compound & system & method & remark & result \\
\hline
H$_{2}$O$_{2}$ adsorbed at the hydroxylated (001) surface of anatase TiO$_{2}$, with a terminal OH density of 4.7 nm⁻² & molecularly adsorbed at 0.78 per nm² & r²SCAN+rVV10 & not checked against measurements; the real surface's reconstruction is left out & adsorption energy (negative if bound) -0.77 eV \\
H$_{2}$S adsorption on isolated single-layer h-BN without a substrate & molecularly adsorbed at 0.74 per nm² & RPBE-D3//r²SCAN+rVV10 & not checked against measurements & adsorption energy (negative if bound) -0.17 eV \\
N$_{2}$H$_{4}$* on Ru(0001) with C5H5 preadsorbed at 1.3 nm⁻² & periodic surface cell of 1.59 square nanometres & optB88-vdW//rev-vdW-DF2 & the same calculation in rev-vdW-DF2 missed its lab check on clean surfaces & adsorption energy (negative if bound) -1.40 eV \\
atomic H adsorbed on α-cristobalite SiO2(101) with 2.4 OSiMe3 and 2.4 OH per nm² & coverage of 0.61 nm⁻² & ωB97M-V//r²SCAN+rVV10 & not checked against measurements; one of several forms of this termination; at best metastable, as a reacted form is lower in r2SCAN+rVV10 & adsorption energy (negative if bound) 0.03 eV; adsorption energy (against half a free H2 molecule) 2.39 eV \\
SiMe3(NMe2) adsorbed on hydroxylated bixbyite In2O3(111), with 3.4 bridging OH per nm² & molecularly adsorbed at 0.56 per nm² & r²SCAN+rVV10 & not checked against measurements & adsorption energy (negative if bound) -1.02 eV \\
atomic F adsorbed on Si(100)-(2×1), with one F on each dimer atom & coverage of 0.85 nm⁻² & HSE06-D3//r²SCAN+rVV10 & not checked against measurements; a bond of the surface opens & adsorption energy (negative if bound) -3.81 eV; adsorption energy (against half a free F2 molecule) -3.04 eV \\
HMe-amd adsorbed on Si-terminated CoSi2(111) & HMe-amd: N,N'-dimethylacetamidine & r²SCAN+rVV10//rev-vdW-DF2 & the same calculation in rev-vdW-DF2 missed its lab check & adsorption energy (negative if bound) -1.74 eV; formation energy (against CH4(g), NH3(g) and H2(g)) 3.41 eV \\
GaEt3 adsorbed on amorphous HfO2 with 6.7 OH per nm² & molecularly adsorbed at 0.84 per nm² & r²SCAN+rVV10 & not checked against measurements; one small patch, and a learned potential made the glass & adsorption energy (negative if bound) -1.46 eV \\
Ni(EtCp)2 adsorbed on hydroxylated α-Al2O3(0001), with 15.3 bridging OH per nm² & molecularly adsorbed at 0.73 per nm² & r²SCAN+rVV10 & not checked against measurements & adsorption energy (negative if bound) -1.00 eV \\
SiBr3CH3 adsorbed on Si-terminated tetragonal MoSi2(112) & - & RPBE//rev-vdW-DF2 & the same calculation in rev-vdW-DF2 missed its lab check & adsorption energy (negative if bound) 0.22 eV; formation energy (against CH4(g), SiH4(g), HBr(g) and H2(g)) -1.65 eV \\
Si(nPr)(OMe)3 adsorbed on Mo(110), with half a layer of O in threefold hollows (2×1) & molecularly adsorbed at 0.55 per nm² & vdW-DF2 & not checked against measurements & adsorption energy (negative if bound) -1.21 eV \\
GaMe3 adsorbed on bare α-MoO3(010) & molecularly adsorbed at 0.77 per nm² & rev-vdW-DF2//r²SCAN+rVV10 & not checked against measurements; the gap nearly closes, so it's sensitive to the cell and method; at best metastable, as a reacted form is lower in r2SCAN+rVV10 & adsorption energy (negative if bound) -0.43 eV \\
adsorbed SiH$_{2}$I$_{2}$ on 4H-SiC(0001):OH with every surface Si site bearing one OH & molecularly adsorbed at 1.02 per nm² & HSE06-D3//r²SCAN+rVV10 & not checked against measurements; an idealized termination & adsorption energy (negative if bound) -0.54 eV \\
Hf(OMe)4 adsorbed on TiN(111), with a full layer of O in the places of the next N, and H on one O in three & molecularly adsorbed at 1.08 per nm² & rev-vdW-DF2 & not checked against measurements; an idealized termination; counts from the monomer, though the vapour can be largely dimers & adsorption energy (negative if bound) -2.05 eV \\
ScCp3 adsorbed on Al/Sc-terminated Al3Sc(111) & - & rev-vdW-DF2 & this method missed its lab check & adsorption energy (negative if bound) -1.47 eV; formation energy (against Sc(s), CH4(g) and H2(g)) 13.21 eV \\
TiCl$_{4}$ bound to the Si-terminated (210) face of TiSi (unit cell with b < c < a) & - & RPBE//rev-vdW-DF2 & the same calculation in rev-vdW-DF2 missed its lab check & adsorption energy (negative if bound) -0.79 eV; formation energy (against Ti(s), HCl(g) and H2(g)) -5.46 eV \\
adsorbed H$_{2}$O on amorphous InGaZnO$_{4}$ at an OH coverage of 6.9 groups per nm² & molecularly adsorbed at 0.86 per nm² & rev-vdW-DF2//r²SCAN+rVV10 & not checked against measurements; one small patch, and a learned potential made the glass; the surface is metastable, as it has a lower form & adsorption energy (negative if bound) -0.89 eV \\
CH$_{3}$CH(CH$_{3}$)NCCH$_{2}$(ads) on NiAl(110) with Al/Ni termination & - & r²SCAN+rVV10//rev-vdW-DF2 & the same calculation in rev-vdW-DF2 missed its lab check & adsorption energy (negative if bound) -2.13 eV; formation energy (against CH4(g), NH3(g) and H2(g)) 4.77 eV \\
β-phase Si$_{3}$N$_{4}$(0001) with 6.0 OH and 6.0 NH per square nanometre and BCl$_{3}$ adsorbed on it & molecularly adsorbed at 0.67 per nm² & rev-vdW-DF2//r²SCAN+rVV10 & not checked against measurements; the surface is metastable, as it has a lower form; a bond of the surface opens & adsorption energy (negative if bound) -0.96 eV \\
Rh(C2H4)2(acac) adsorbed on Rh(111) precovered with 15.9 Si per nm² & 1.57 nm² cell, acac: acetylacetonate & RPBE//rev-vdW-DF2 & the same calculation in rev-vdW-DF2 missed its lab check on clean surfaces & adsorption energy (negative if bound) 0.50 eV \\
EtOH adsorbed on bare wurtzite ZnO(10-10) & molecularly adsorbed at 0.75 per nm² & HSE06-D3//r²SCAN+rVV10 & - & adsorption energy (negative if bound) -1.49 eV \\
CH2CCCCH2 adsorbed on Ru/Si-terminated CsCl-type RuSi(110) & - & rev-vdW-DF2 & this method missed its lab check & adsorption energy (negative if bound) -2.50 eV; formation energy (against CH4(g) and H2(g)) 6.65 eV \\
SiMe4 adsorbed on a free sheet of graphene & molecularly adsorbed at 0.77 per nm² & rev-vdW-DF2//r²SCAN+rVV10 & not checked against measurements & adsorption energy (negative if bound) -0.33 eV \\
HCl adsorbed on fluorinated MgO(111), with 13.1 bridging F per nm² & coverage 1.09 per nm², intact & HSE06-D3//r²SCAN+rVV10 & not checked against measurements & adsorption energy (negative if bound) -0.19 eV \\
NF$_{3}$ adsorbed on germanium (100)-(2×1) terminated with one Cl per dimer atom & molecularly adsorbed at 0.78 per nm² & r²SCAN+rVV10 & not checked against measurements; at best metastable, as a reacted form is lower in r2SCAN+rVV10 & adsorption energy (negative if bound) -0.17 eV \\
SOCl$_{2}$ adsorbed on single-layer MoS$_{2}$ without a substrate & molecularly adsorbed at 0.72 per nm² & RPBE-D3//r²SCAN+rVV10 & not checked against measurements & adsorption energy (negative if bound) -0.36 eV \\
ZnMe2 adsorbed on bare monoclinic ZrO2(-111) & molecularly adsorbed at 0.75 per nm² & HSE06-D3//r²SCAN+rVV10 & not checked against measurements & adsorption energy (negative if bound) -1.30 eV \\
CO$_{2}$/Ir(111), clean surface & molecularly adsorbed at 0.98 per nm² & rev-vdW-DF2 & the same calculation in r2SCAN+rVV10 missed its lab check & adsorption energy (negative if bound) -0.17 eV \\
atomic N adsorbed on bare NiSi(010), in the setting Pnma, whose b is the shortest axis & coverage of 0.89 nm⁻² & r²SCAN+rVV10 & not checked against measurements; the thin slab distorts; the surface is metastable, as it has a lower form & adsorption energy (negative if bound) -5.95 eV; adsorption energy (against half a free N2 molecule) -1.16 eV \\
trisilylamine adsorbed on AlN(0001), with NH2 on three in four of the top Al atoms and NH3 on the rest & coverage 1.00 per nm², intact & ωB97M-V//r²SCAN+rVV10 & not checked against measurements; the slab has an unscreened polarization field & adsorption energy (negative if bound) -0.59 eV \\